First-principles data

1. freestanding (0001)-oriented film of wurtzite GaN (P63mc, 6 cation layers thick), 2×2 in-plane cell, positive termination decorated with F⁻ and negative termination with H⁺, 4 of each per 35 Å²: r2SCAN+rVV10 (remark: not checked against measurements; the relaxation didn't fully converge) d_avg(NH–cation) for 3-fold coordination at the negative polar surface 1.96 angstrom, mean Bader charge of μ_3-NH on the face at the negative end of the polarization -1.15 e